- RbZn2BO3Cl2 (R32): HSE06+BSE binding energy of the lowest direct exciton 1.087 eV, energy of the lowest bright exciton 4.907 eV, refractive index at 589 nm with excitons 1.674
- scandium aluminum nitride (ScAl2N3) (P3m1), at 8 GPa: HSE06+BSE binding energy of the lowest direct exciton 0.475 eV, energy of the lowest bright exciton 3.862 eV, refractive index at 589 nm with excitons 2.453
- BBr3 (boron tribromide) (P63/m), at 4 GPa: HSE06+BSE binding energy of the lowest direct exciton 1.507 eV, refractive index at 589 nm with excitons 2.118
- rhombohedral sodium niobate (R3c): HSE06+BSE binding energy of the lowest direct exciton 0.709 eV, refractive index at 589 nm with excitons 2.298
- AlN (aluminum nitride) (R3m), at 7.5 GPa: HSE06+BSE (remark: doubtful: the reference from which the result counts may be unsound) binding energy of the lowest direct exciton 0.435 eV [expt.: AlN (P63mc) at ambient pressure: exciton binding energy = 0.048 eV]
- Br2 H5 N1 (Imm2), at 4 GPa: HSE06+BSE binding energy of the lowest direct exciton 0.980 eV, energy of the lowest bright exciton 5.232 eV, refractive index at 589 nm with excitons 1.918
- AlNbO4 (F-43m): HSE06+BSE binding energy of the lowest direct exciton 2.881 eV, energy of the lowest bright exciton 4.161 eV, refractive index at 589 nm with excitons 1.615
- BeO (beryllium oxide) (P63/m): HSE06+BSE binding energy of the lowest direct exciton 0.802 eV, energy of the lowest bright exciton 7.510 eV, refractive index at 589 nm with excitons 1.684 [expt.: BeO (bromellite (wurtzite type), P63mc): refractive index = 1.719 (at 589 nm); BeO (wurtzite, P63mc): exciton binding energy = 175 meV]
- CaF2 (calcium fluoride) (Pnnm): HSE06+BSE binding energy of the lowest direct exciton 1.772 eV, refractive index at 589 nm with excitons 1.522 [expt.: CaF2 (Fm-3m): exciton binding energy = 1 eV (single crystal, from exciton peak to conduction band bottom, spectra accuracy about 0.6 eV, X-ray emission/quantum yield spectra); CaF2 (fluorite, Fm-3m): refractive index = 1.4339 (at 589 nm)]
- barium lanthanum tantalum oxide (Ba2LaTaO6) (C2/m): HSE06+BSE (remark: doubtful) binding energy of the lowest direct exciton 0.604 eV, refractive index at 589 nm with excitons 2.185
- sodium gallium sulfide (NaGaS2) (P-3m1), lattice parameters set to NaAlS2 values: HSE06+BSE binding energy of the lowest direct exciton 0.381 eV, refractive index at 589 nm with excitons 2.690
- Li2SiF6 (lithium hexafluorosilicate) (P-31m): HSE06+BSE binding energy of the lowest direct exciton 2.436 eV, energy of the lowest bright exciton 9.271 eV, refractive index at 589 nm with excitons 1.460